DFT results

alpha-titanium (P6₃/mmc, no. 194)
functional: PW91
softest optical mode frequency at q = 0 (negative if unstable): 130.5 1/cm

Sn2GePb (P3m1)
functional: PET-MAD-S 1.6 (machine-learned potential)
softest optical mode frequency at q = 0 (negative if unstable): 21.96 1/cm